r²SCAN+rVV10 gives orthorhombic Y2Cu2Zn [Immm] (remark: the magnetic order is undecided) a magnetic moment of 0.07 μB/atom. DFT (r2SCAN) gives tetragonal MgB2C2 [I4/mcm] a magnetic moment of 0.00 μB/atom. HSEsol predicts that triclinic Ba7CdAs16S32 [P1] has a magnetic moment of 0.00 μB/atom. r²SCANh predicts that TlAg7Zn16Ga8S32 [I-42m] has a magnetic moment of 0.00 μB/atom. Experiment gives W3Fe3N (Fd-3m) a saturation moment per atom of 0.326 μB (eta-6 carbide type, polycrystal, 5 K, SQUID magnetometry). DFT (r2SCAN) gives W3Fe3N [Fd-3m] a magnetic moment of 1.15 μB/atom. r²SCAN+rVV10 gives tetragonal CaMn2F6 [P4_2/mnm] a magnetic moment of 0.00 μB/atom. r²SCAN+D4 gives monoclinic Ta2NbTe6 [C2/m] a magnetic moment of 0.00 μB/atom. DFT (r2SCAN) predicts that cubic MnRh [Pm-3m] (remark: the magnetic order is undecided) has a magnetic moment of 0.00 μB/atom. DFT (r2SCAN) gives orthorhombic Ta3N5 a magnetic moment of 0.00 μB/atom. r²SCAN+rVV10 predicts that tetragonal SrRhSn4 [I4/mcm] has a magnetic moment of 0.00 μB/atom. DFT (r2SCAN) gives Sc11Ga20RuO48 [P1] a magnetic moment of 0.01 μB/atom. DFT (r2SCAN) predicts that rhombohedral MnF3 [R-3c] has a magnetic moment of 1.00 μB/atom. DFT (r2SCAN) predicts that hexagonal La23HfAl72 [P-6m2] has a magnetic moment of 0.00 μB/atom. B3LYP predicts that Ca7Zn24PtO32 [P1] has a magnetic moment of 0.03 μB/atom. DFT (r2SCAN) gives hexagonal ordered Hf0.75Zr0.25 [P-6m2] a magnetic moment of 0.00 μB/atom. DFT (r2SCAN) gives cubic Cu7Ge [Fm-3m] a magnetic moment of 0.00 μB/atom.